First-principles data

gaseous IrO2, name: iridium dioxide by ωB97M-V without VV10//ωB97X-D3(BJ) -> dipole moment 0.49 D